Computed values

compound & space group & system & theory & remark & long-time d-shell moment in the paramagnet (maximum over sites) [μB] & maximum equal-time d-shell moment [μB] \\
\hline
Mn$_2$CuAs$_2$O$_8$ & P-1 & - & PBEsol+DMFT & - & 4.848 & 4.863 \\
24R-carborundum & R3m & point defect Cu$_\text{Si}$ (site 5 of 8), with 12.5% copper & PBEsol+DMFT & - & 0.015 & 0.490 \\
FeIrCo4 & Pmmm & (110) surface, 4.1 Å film & PBEsol+DMFT & not the ground state & 2.284 & 2.647 \\
MgVO3 & Cmcm & - & PBEsol+DMFT & - & 1.015 & 1.585 \\